Simulation summary

According to rev-vdW-DF2, NH₂* on Rh(100) has a shortest bond from adsorbate N to surface Rh of 2.05 Å and a N-H bond length within the adsorbate of 1.02 Å.